Calculated properties

| Compound | Symmetry | Case | Functional | Remark | Result |
|---|---|---|---|---|---|
| rhombohedral Rh3Te8 | R-3, #148 | - | r2SCAN+rVV10 | - | mass per unit volume 8.19 g/cm^3; ΔE vs. competing phases -19 meV atom⁻¹; cohesion energy 3.82 eV per atom; DOS at the Fermi level 0.30 per eV per atom |
| CoPt2Zn | P4/mmm | - | r²SCAN | - | E_f -0.3 eV per atom |
| NaTi5O4 | R-3m | - | r2SCAN+rVV10 | - | K_0 167 GPa |
| monoclinic Nb2PtTe4 | C2/m, #12 | - | r²SCAN | - | K_0 79 GPa |
| tetragonal W7As2 | I4/mmm, #139 | - | r²SCAN | - | net magnetization 0.0 μB per atom |
| orthorhombic Ba3Sr2Sn4O13(100) | Cmcm, #63 | slab: large | the study of adsorption in HSE06+D4 (starting from r2SCAN+rVV10's structures) | - | ΔE_ads(CO) at the HSE06-D4 level -0.83 eV |
| Sc2Ga4O9 | C2/m | - | r²SCAN | - | net magnetization 0.0 μB per atom |
| orthorhombic RbTaTeO6 | Imma, #74 | - | QSGW | - | theoretical VBM–CBM gap 5.9 eV |
| AgAlO2 | P63/mmc | (10-10) surface, slab: large | the study of adsorption in HSE06+D4 (starting from r2SCAN's structures) | - | ΔE_ads(CO) at the HSE06-D4 level -0.52 eV |
| orthorhombic Mg5Co2O8 | Immm, #71 | ion: Cu, by: interstitial, directions: 1 | a learned potential (on structures that it relaxed and DFT didn't) | - | copper interstitial migration energy along the most favorable pathway (machine-learning potential) 6.12 eV |
| tetragonal HfNi14Al(101) | P4/mmm, #123 | - | r²SCAN | on the HfNi7 side of (101), N next to Hf, H to Hf and Ni | energy barrier for NH3 dissociation from the molecularly adsorbed state (r²SCAN) 0.75 eV; r2SCAN TS energy for NH3 dissociation relative to the gas-phase molecule and clean surface -0.6 eV |
| tetragonal lead zirconate titanate 50/50 | P4mm, #99 | - | r²SCAN | - | net magnetization 0.0 μB per atom |
| tetragonal Nb2B | I4/mcm, #140 | - | r²SCAN | - | K_0 230 GPa |
| Cu2CoSiS4 | I-42m | - | r2SCAN+rVV10 | - | G-modulus 38 GPa; Young's modulus 100 GPa |
| tetragonal Ba2O(O2) | P4/nmm, #129 | - | the study of doping limits (r2SCAN, against HSE06's band edges) | - | E_pin(p-type) − E_VBM -0.04 eV; n-type doping limit below the CBM 1.56 eV |
| tetragonal LiSr2TcO6 | I4/m, #87 | - | r²SCAN | - | E_f -2.4 eV per atom |